Computed values

When ScAg₃As₂O₈ in C2/m is calculated with r²SCAN, the energy of formation is -1.50 eV/atom.
When La₃AuAg₃ in Imm2 is calculated with PET-OMat-S (machine-learned potential), the energy of formation is -0.42 eV/atom.